DFT results

| compound | symmetry | case | functional | density of states within about 0.2 eV of the Fermi level [states/eV per atom] |
|---|---|---|---|---|
| TaN (tantalum nitride) | - | (10$\bar{1}$0) surface slab, slab thickness of about 8 Å | WC | 0.388 |
| ε-TiH$_{2}$ | - | (101) facet, 7.6 Å thick film | DFT-PBEsol | 0.524 |
| hexagonal close-packed Ti | - | (0001) facet, 9.2 Å thick film | DFT-PBE | 1.766 |
| LaFeSi | P4/nmm | (100) surface, 10.1 Å film | DFT (LDA) | 1.295 |